Simulation summary

Calculations on hcp Ho with vdW-DF-cx (remark: 4f moments left out) yield a spin moment of Ho of 0.00 μB. Experiment gives it an ordered moment of 9.7 μB (for Ho, approximate, conical structure, neutron diffraction).